First-principles data

crystal; symmetry; system; theory; remark; result
the gas-phase ligand exchange SiHCl3 + BCl3 → SiCl4 + BHCl2; -; -; ωB97M-V//ωB97X-D3(BJ); not checked against measurements; "enthalpy change of the reaction at 298 K -14.5 kJ/mol; Gibbs free energy change for the reaction at 100 °C and 1 bar -12.8 kJ/mol; Gibbs free energy change for the reaction at 200 °C and 1 bar -12.3 kJ/mol; Gibbs free energy change for the reaction at 300 °C and 1 bar -11.7 kJ/mol; Gibbs free energy change for the reaction at 400 °C and 1 bar -11.2 kJ/mol"
amorphous HfO2 with 6.7×10¹⁴ OH/cm²; -; "reaction O-H* + HfCl4 → O-HfCl3* + HCl at a full inhibitor layer of pyrrole (bound by pyrrole + OH* → C4H4N* + H2O; 3.3 per nm²), less one molecule per cell,, 1.19 nm² cell"; rev-vdW-DF2//r²SCAN+rVV10; "not checked against measurements; one patch of a glass that a learned potential made"; "TS energy relative to separated reactants -0.54 eV; reaction barrier from the adsorbed state 1.32 eV; inhibitor-induced shift in transition-state energy (inhibited minus uninhibited surface, each at its best site) 0.78 eV; ΔE, separated reactants → adsorbed products -0.73 eV; reaction energy from the separated reactants to the separated products -0.52 eV"
an isolated pair of neutral K and Hf atoms; -; lowest electronic state found, head-on collision, by centre-of-mass energy; scalar-relativistic LDA; "not checked against measurements; lacks spin-orbit coupling, which matters here"; "internuclear separation at closest approach for E = 1 eV 2.201 Å; internuclear separation at closest approach for E = 3 eV 1.953 Å; internuclear separation at closest approach for E = 10 eV 1.658 Å; internuclear separation at closest approach for E = 30 eV 1.381 Å; internuclear separation at closest approach for E = 100 eV 1.078 Å"
wurtzite gallium mononitride; #186; Cl incorporated on the N sublattice, charge +2, atom: Ga with 3 N at 1.88 to 1.89 Å and 1 Cl at 2.37 Å, 2.4 Å from the defect; HSE06 ΔSCF on r²SCAN geometries; such values missed their lab check, which had only other elements; EB(Ga 2p) − EB(Ga 2p, perfect crystal) 1.52 eV
InGaZnO4 (indium gallium zinc oxide); #10; Pt incorporated on the Ga sublattice, Ga and Zn ordered in rows, charge +2, spin 1/2, about C1 symmetry, nucleus: O with 1 Pt at 1.91 Å, 1 Ga at 1.93 Å and 1 Zn at 2.11 Å, 1.91 Å from the atom with the most spin; r²SCAN on HSE06 geometries; -; "oxygen-17 quadrupole coupling constant (QCC) 9.59 MHz; Voronoi atomic spin population ρ 0.116 electrons"
SrTiO3-based perovskite alloy with 2 Y on the Sr sublattice and 2 Al on the Ti sublattice per 8 formula units; -; one quasi-random cell, stress-free, space group P1, pseudocubic axes a ≤ b ≤ c; DFT-PBEsol; "the same calculation in r2SCAN+rVV10 missed its lab check; the cell is polar, so this may be a frozen ferroelectric's response; omits the quantum motion that keeps real SrTiO3 non-polar"; "soft-mode frequency along the a axis 117 cm-1; soft phonon frequency for polarization along b 69 cm-1; soft phonon frequency for polarization along c 69 cm-1; soft-mode dielectric strength normalised to the sum over all polar phonons (E ∥ a) 0.11; relative weight of the soft mode in the phonon part of the permittivity (E ∥ b) 0.12; fraction of the c-axis ionic permittivity due to the soft mode 0.25"
surface reaction CH2C(O)CHCO_ads → CH2C(CH)O_ads + CO_ads over Ni(111); -; -; rev-vdW-DF2; not checked against measurements; ΔE_rxn (species adsorbed separately) -0.39 eV
I substituting for one Si atom at a depth of 2.6 Å in Si-terminated RhSi(011) (MnP structure); -; axes b < a < c; rev-vdW-DF2; this method missed its lab check on pure metals; incorporation energy of I in place of Si (I supplied by gaseous HI minus ½ H2, displaced atom going to crystalline Si) 3.27 eV
gas-phase reaction ZnCl(hmds) → ZnCl + hmds; -; hmds: bis(trimethylsilyl)amido; ωB97M(2)//PBE0-D3(BJ); not checked against measurements; DH_298 (bond dissociation enthalpy) 394.4 kJ/mol
reaction Co(iPr-amd)* + H* → Co* + HiPr-amd* on Co(0001); -; HiPr-amd: N,N'-diisopropylacetamidine, iPr-amd: N,N'-diisopropylacetamidinate; RPBE//rev-vdW-DF2; this method puts whole depositions too far uphill; ΔE_rxn (species adsorbed separately) 0.72 eV
a free-standing (001) film of 6 cation layers cut from monoclinic (P21/c) Hf0.5Zr0.5O2; -; Hf and Zr in alternate planes, with 2 × (O replaced by 2 F) on each face per 27 Å² cell; r²SCAN+rVV10; not checked against measurements; "average nearest-neighbour bond length in cation plane 1 counted inwards from the surface (mean of upper and lower faces) 2.083 Å; average nearest-neighbour bond length in cation plane 2 counted inwards from the surface (mean of upper and lower faces) 2.137 Å; average nearest-neighbour bond length in cation plane 3 counted inwards from the surface (mean of upper and lower faces) 2.135 Å"
solid Ga2(NEt2)2(tBu)2H2; -; molecular crystal, space group P21/c, 2 formula units per primitive cell; rev-vdW-DF2; -; "average Ga-C bond distance 2.011 Å; average Ga-N bond distance 2.045 Å; intermolecular d_min(H···H) 2.25 Å; minimum intermolecular C–H distance 3.00 Å; intermolecular d_min(C···C) 3.58 Å; minimum intermolecular Ga–C distance 4.32 Å"
Rb–Cd pair (neutral atoms, isolated); -; lowest electronic state found, spin-unrestricted; scalar-relativistic r²SCAN; -; "S² expectation value at an internuclear distance of 0.3 Å 3.75; S² expectation value at an internuclear distance of 0.35 Å 0.77; S² expectation value at an internuclear distance of 0.4 Å 3.76; S² expectation value at an internuclear distance of 0.45 Å 8.75; S² expectation value at an internuclear distance of 0.5 Å 3.76; S² expectation value at an internuclear distance of 0.6 Å 3.76"
the reaction CH3CH(CH3)NC(CH3)O* → CH3C(CH3)NC(CH3)O* + H* on Cu(111); -; -; harmonic transition-state theory on optB88-vdW//rev-vdW-DF2; the same calculation in rev-vdW-DF2 missed its lab check on barriers; "200 °C forward rate constant, log10(k/s⁻¹) 0.6; 300 °C forward rate constant, log10(k/s⁻¹) 2.8; 400 °C forward rate constant, log10(k/s⁻¹) 4.4; log10(k_rev/s⁻¹) at 300 °C, per site at unit coverages 10.4"
bare Ru(0001); -; "reaction RuO4 → RuO3* + O* at a full inhibitor layer of bis(dimethylamino)dimethylsilane (bound by SiMe2(NMe2)2 → SiC6H17N2* + ½ H2; 1.9 per nm²), less one molecule per cell,, 1.57 nm² cell"; r²SCAN+rVV10; "not checked against measurements; an unconfirmed saddle"; "TS energy relative to separated reactants -5.75 eV; inhibitor-induced shift in transition-state energy (inhibited minus uninhibited surface, each at its best site) -0.48 eV"
SiMe3F adsorbed on Si(100)-(2×1), with one H on each dimer atom; -; coverage 0.85 per nm², intact; r²SCAN+rVV10; -; "deformation energy of the substrate 0.01 eV; ΔE_def of the adsorbate 0.01 eV; interaction energy between the distorted adsorbate and distorted surface -0.35 eV; nonlocal dispersion contribution to the adsorption energy -0.25 eV"
polar orthorhombic (Pca21) Hf0.5Zr0.5O2 with Ga on 12.5% of the cation sites and compensating vacancies on 3.12% of the O sites; -; (001) film at -2% biaxial strain, one quasi-random Hf14Zr14Ga4O62 cell; DFT-r2SCAN; not checked against measurements; "one third of the trace of the static dielectric tensor at fixed strain 23.2; low-frequency dielectric constant along the growth direction at constant strain 27.6; tr(ε∞)/3 4.73; static dielectric constant along the long a axis at fixed strain 19.3; ε22^S (static) 22.6; static relative permittivity εr along the polar c-axis at constant strain 27.6"
otherwise clean Si(001)-2×1, with one P atom just under the site; -; "reaction GeH3* → GeH2* + H* (decomposition of an adsorbed fragment; the group's H moves to a surface Si atom that is three or more bonds from its site, and its Ge atom bonds to a surface Si atom that is two bonds from its site) at the two atoms of one dimer (Si-GeH3 and Si-H), 2.36 nm² cell"; transition-state theory on rev-vdW-DF2//r²SCAN+rVV10; "r2SCAN+rVV10 missed its lab check on barriers; a bare dimer is flat rather than buckled in some state; its electronic state is in doubt"; "log10 k (k in s⁻¹) at 400 °C 7.8; log10 k (k in s⁻¹) at 600 °C 8.9; log10 k (k in s⁻¹) at 800 °C 9.7; log10 k (k in s⁻¹) at 1000 °C 10.2"
t-phase (P42/nmc) HfO2 with Ce dopants on 6.25% of cation sites filling adjacent cation planes in turn, planes normal to c in the polar phase; -; stress-free, Hf30Ce2O64 cell; DFT-r2SCAN; "the same calculation in r2SCAN+rVV10 missed its lab check; functionals disagree widely"; "one third of the trace of the static dielectric tensor at fixed strain 123.9; lowest principal clamped static permittivity ε^S 18.2; median principal value of the static relative permittivity tensor, constant strain 169.4; highest principal component of the static clamped-strain permittivity 184.2"
one Ag atom adsorbed on 6% biaxially tensile-strained free-standing pristine monolayer 1H-MoS2; -; -; rev-vdW-DF2 on r²SCAN+rVV10 geometries; the same calculation in r2SCAN+rVV10 missed its lab check; "−ΔE_ads at the most stable site, relative to the free atom 0.99 eV; relative energy of the permeation transition state (reference: isolated atom) 1.47 eV"
an adatom of Ru on free-standing monolayer h-BN; -; -; DFT-HSE06; not checked against measurements; binding energy of the free neutral atom to the sheet (positive if bound) 0.38 eV
amorphous In-Zn oxide (In:Zn = 1:3); -; "O atom (of a hydroxyl; neighbours Zn at 1.97 Å (which has 4 O), Zn at 2.07 Å (4 O), Zn at 2.15 Å (4 O); H at 1.006 Å; 1.01 Å from the defect) at interstitial H (charge +1; as a hydroxyl; nearest metals Zn at 2.4 Å, Zn at 2.5 Å, Zn at 2.6 Å, In at 2.7 Å and Zn at 2.8 Å)"; r²SCAN ΔSCF; "a learned potential made the glass; includes a lasting rearrangement of the glass; without the cell's charged background, about 0.2 eV higher per unit of positive charge"; O 1s XPS binding energy shift vs. the mean over O atoms in the defect-free film 1.54 eV
a-InGaZnO (In:Ga:Zn = 3:1:2); -; "Zn atom (bonded to 4 O; 3.19 Å from the defect) at an O vacancy (charge +2; the missing O was bonded to 1 In and 2 Zn; nearest metals Zn at 2.2 Å, In at 2.6 Å, Zn at 2.9 Å, Zn at 3.2 Å and In at 3.2 Å)"; DFT-r2SCAN; "such values missed their lab check; a learned potential made the glass"; "nuclear quadrupole coupling constant C_Q of ⁶⁷Zn 29.1 MHz; quadrupolar asymmetry parameter ηQ 0.16"
amorphous In-Ga-Zn oxide (In:Ga:Zn = 2:1:2); -; "In atom (with a share of the trapped electrons; neighbours O at 2.15, 2.19, 2.19 and 2.19 Å; nearest metal Zn at 2.76 Å; 1.76 Å from the defect) at an O vacancy (charge 0; the missing O was bonded to 1 In, 1 Ga and 1 Zn; nearest metals Zn at 1.7 Å, In at 1.8 Å, Ga at 2.4 Å, Zn at 2.9 Å and In at 3.2 Å)"; HSE06 ΔSCF on r²SCAN geometries; "not checked against measurements; a learned potential made the glass"; In 3d XPS binding energy shift vs. the mean over In atoms in the defect-free film -0.66 eV